DFT results

With HSE06 hybrid DFT, we obtain for tantalum on the barium site (Ta_Ba) in rhombohedral barium titanium oxide an emission bandwidth at 300 K for hole capture by a center of charge +2 of 0.64 eV. With DD-RSH-CAM, we obtain for chromium on the zinc site (Cr_Zn) in sphalerite (zinc(II) sulfide) (remark: this method missed its lab check on levels) an emission FWHM at 300 K for electron capture in charge state +1 of 0.42 eV. With HSE06 hybrid DFT, we obtain for platinum on the cadmium site (Pt_Cd) in hexagonal cadmium(II) sulfide an emission FWHM at 300 K for electron capture in charge state +1 of 0.34 eV. Calculations on iron on the indium site (Fe_In) in ordered In0.25Al0.75P (P-43m) (an ordered alloy) with DD-RSH-CAM (remark: this method missed its lab check on levels) yield an emission FWHM at 300 K for electron capture in charge state 0 of 0.25 eV. With HSE06 hybrid DFT, we obtain for rhodium on the niobium site (Rh_Nb) in ferroelectric lithium metaniobate (R3c) an emission FWHM at 300 K for electron capture in charge state -1 of 0.67 eV. Calculations on Sn on Zn's site in MgZnO2 (Pmc21) (an ordered alloy) with HSE06 hybrid DFT (remark: a charge may not be stable) yield an emission bandwidth at 300 K for hole capture by a center of charge +1 of 0.66 eV. With HSE06 hybrid DFT, we obtain for chromium on the gallium site (Cr_Ga) in ordered Ga0.75Al0.25P (P-43m) (an ordered alloy) (remark: this method missed its lab check on levels) an emission FWHM at 300 K for electron capture in charge state 0 of 0.26 eV. With DD-RSH-CAM, we obtain for a copper interstitial defect (Cu_i) in cubic indium sesquioxide (remark: a lower state may be missing; this method missed its lab check on levels) an emission FWHM at 300 K for electron capture in charge state +3 of 0.68 eV. With HSE06 hybrid DFT, we obtain for cerium on the lithium site (Ce_Li) in LiNbO3-type lithium metatantalate (remark: a less sure level; not checked against measurements) an emission bandwidth at 300 K for hole capture by a center of charge +2 of 0.67 eV. Calculations on Ir on B's site in Al7BN8 (Cm) (an ordered alloy) with DD-RSH-CAM yield an emission bandwidth at 300 K for hole capture by a center of charge -1 of 0.65 eV. With HSE06 hybrid DFT, we obtain for nickel on the arsenic site (Ni_As) in monoclinic arsenic(III) selenide (P21/c) (on the 4e site with 3 Se neighbours at a mean 2.42 Å) (remark: this method missed its lab check on levels) an emission FWHM at 300 K for electron capture in charge state 0 of 0.29 eV. Calculations on W on Hf's site in HfSiO4 (I41/amd) with HSE06 hybrid DFT yield an emission bandwidth at 300 K for hole capture by a center of charge 0 of 0.80 eV. With DD-RSH-CAM, we obtain for titanium on the aluminum site (Ti_Al) in ordered AlSb0.75As0.25 (P-43m) (an ordered alloy) (remark: this method missed its lab check on levels) an emission bandwidth at 300 K for hole capture by a center of charge -1 of 0.19 eV. Calculations on silver on the lanthanum site (Ag_La) in cubic lanthanum(III) oxide (on the 24d site with 6 O neighbours at a mean 2.45 Å) with DD-RSH-CAM (remark: a charge may not be stable) yield an emission FWHM at 300 K for electron capture in charge state -1 of 0.78 eV. Calculations on Ni on Y's site in rhombohedral YOF (R-3m) with DD-RSH-CAM (remark: this method missed its lab check on levels) yield an emission FWHM at 300 K for electron capture in charge state 0 of 0.92 eV. With HSE06 hybrid DFT, we obtain for silicon on the arsenic site (Si_As) in ordered In0.25Al0.75As (P-43m) (an ordered alloy) (remark: not converged with the cell's size; not checked against measurements) an emission FWHM at 300 K for electron capture in charge state 0 of 0.31 eV. With DD-RSH-CAM, we obtain for chlorine on the carbon site (Cl_C) in tetraboron carbide (B4C) (Cm) (on the 2a site with 4 B neighbours at a mean 1.56 Å) an emission FWHM at 300 K for electron capture in charge state +3 of 0.31 eV. Calculations on iridium on the cadmium site (Ir_Cd) in wurtzite cadmium(II) selenide with DD-RSH-CAM yield an emission FWHM at 300 K for electron capture in charge state +1 of 0.36 eV. Calculations on lanthanum on the tin site (La_Sn) in ordered inverse spinel dizinc stannate (P4122) with HSE06 hybrid DFT (remark: a charge may not be stable; not checked against measurements) yield an emission FWHM at 300 K for electron capture in charge state 0 of 0.65 eV.